DFT results

At the rVV10 level, Sb substituting for Te (site 1 of 3) in WMoSeTe3 (Pmm2) (1 in 12) shows a calculated maximum gap around the Fermi energy of 0.477 eV and a calculated electronic gap between occupied and empty levels of 0.000 eV.
According to r²SCAN+SOC, Al substituting for As in Cu3AsS4 (P-43m) (1 in 4) has a density of states within about 0.4 eV of the Fermi energy of 0.424 states/eV per atom.
According to DFT-LDA, B-site O (O_{B}) in chromium tetraboride (Immm, #71) (1 in every 24 substituted) has a density of states within about 0.4 eV of the Fermi energy of 0.235 states/eV per atom.
At the r2SCAN meta-GGA level, the neutral N vacancy (V_{N}) (site 2 of 3) in In4N3P (P3m1, #156) (32-atom cell, chemical potentials of the pure elements) shows an E_form of 1.64 eV.
According to r2SCAN meta-GGA, Cu substituting for Nb in 1T-NbS2 (P-3m1) (1 in 9) has a density of states within about 0.4 eV of the Fermi energy of 0.403 states/eV per atom.
At the r2SCAN meta-GGA level, Al3PdSr(100) surface (I4mm, #107) (6.5 Å thin film) shows an E_surf of 1.05 J m⁻².
At the HSE06 hybrid DFT level, Cl-site Te (Te_{Cl}) in a sheet of scandium oxide chloride (1 in every 8 substituted) (remark: doubtful) shows an ionization potential of 6.96 eV.
According to DFT (PBEsol), Si-site Al (Al_{Si}) in ZnAg2SiTe4 (I-42m, #121) (1 in every 5 substituted) (remark: doubtful) has a substitutional energy of -1.01 eV.
According to r2SCAN meta-GGA, Ti2As (I4/mmm) has a volume of 15.9 A^3/atom.
At the HSE06 hybrid DFT level, Mn-site Mg (Mg_{Mn}) in Al2Au4Mn (I4/mmm, #139) (1 in every 4 substituted) (remark: doubtful: it includes the strain energy of another functional's geometry) shows a substitutional energy of -0.49 eV.
At the WC level, SnSrF6 (R-3m, #166) shows a calculated E_gap of 4.62 eV.
According to r2SCAN meta-GGA, Yb-site Zr (Zr_{Yb}) in TlPdYb (P31m, #157) (1 in every 9 substituted) has a lattice parameter along the a axis of 7.782 Å, a lattice parameter c of 3.791 Å, a ⟨d⟩ from the doped site to its 11 NNs of 3.104 Å and a relative variation of the volume per atom of -1.460 %.